Calculated properties

Crystal  Symmetry  Theory  Result
Hf2Nb2TiC5  R3m  r2SCAN+SOC  D(E) averaged from about 0.4 eV below to about 0.4 eV above EF 0.272 states/eV per atom
orthorhombic In4Co2Sc5  Pbam, orthorhombic  SG4  D(E) averaged from about 0.4 eV below to about 0.4 eV above EF 0.676 states/eV per atom
monoclinic ordered CoSi0.25Ge0.75  Cm, monoclinic  r2SCAN  D(E) averaged from about 0.4 eV below to about 0.4 eV above EF 0.613 states/eV per atom; alloy formation enthalpy from the C2/m parent compounds CoGe and CoSi 20.81 meV per atom
monoclinic NiNbMn2Ta2  C2/m, monoclinic  PBEsol  D(E) averaged from about 0.4 eV below to about 0.4 eV above EF 1.117 states/eV per atom; alloy formation enthalpy from the R-3m parent compounds Ta2Nb3Ni and Ta2Mn3Ni 39.78 meV per atom